Within DFT-r2SCAN, S in place of Sc at the Al3Sc(111) / TaN(0001) (WC-type, Ta-terminated) coincidence interface (Γ = 1/0.87 atoms/nm², 1:4 interface supercell, twisted by 0°, TaN lattice strained -1.6% and -1.6%) (remark: not checked against measurements; an idealized interface, with no sites tried inside the TaN; the host has moments that may be an artifact; the conductor would break within itself first) is found to have a segregation energy at the TaN fracture surface relative to substitutional solute in bulk Al3Sc (negative if favourable) of -4.03 eV.